Calculations on InAsO3 (Pnma, No. 62) with G₀W₀@r²SCAN (with r²SCAN's spin-orbit coupling added) yield a theoretical lowest direct G₀W₀ quasiparticle gap including SOC of 4.01 eV and a theoretical offset of the smallest direct gap above the band gap in G0W0 with SOC of 0.12 eV.